## Hg2Cd3S4Se in R3m
PBEsol results
volume per atom: 25.6 A^3/atom